Simulation summary

1. orthorhombic Pca2₁ ZrO2, (011) film, +3% epitaxial strain: r2SCAN+rVV10 effective coordination of Zr atoms 6.4, average bond length of Zr 2.154 Å, effective coordination of O atoms 3.3, average bond length of O 2.154 Å
2. Zr-doped rutile TiO2 (1 Zr replacing Ti in 8 formula units), pseudomorphic (110) layer, biaxial strain ε∥ = +2%, sp. gr. Cm: r2SCAN+rVV10 (remark: not checked against measurements; for one orientation of the dopants; its symmetry isn't settled) Zr-site ECoN 6, maximum Zr displacement from the ideal position 0.00 Å, maximum O displacement from the ideal position 0.13 Å